First-principles data

## diamond cubic Si [Fd-3m], B on Si's site next to interstitial Cr, charge 0, spin 5/2, about C3v symmetry, nucleus: Si with 1 B at 2.16 Å, 3 Si at 2.37 to 2.46 Å and 1 Cr at 2.59 Å, 2.59 Å from the atom with the most spin, mean of 3 alike
hybrid DFT (HSE06) results
remark: the isotropic part lacks core polarization
principal ²⁹Si hyperfine value (smallest in size): 1.58 MHz
principal ²⁹Si hyperfine value (middle in size): 6.05 MHz
principal ²⁹Si hyperfine value (largest in size): 6.32 MHz